Calculated properties

With HSE06 hybrid DFT, we obtain for Hf₃TiCN₃ (Pmmm, #47) a Debye temperature from elastic constants of 592.0 K. Calculations on Au₂ZnSiS₄ (I4̄2m, #121) with r2SCAN meta-GGA yield a volume per atom of 20.4 Å3/atom. Calculations on ordered Cd₀.₅Hg₀.₅S (P3m1, #156) ((2+2) SL) with HSE06 hybrid DFT yield a computed E_gap of 0.96 eV. Calculations on PdInSb (P4/nmm, #129) with HSE06 hybrid DFT (remark: doubtful: it includes the strain energy of another functional's geometry) yield a ΔE_f of -0.44 eV/atom.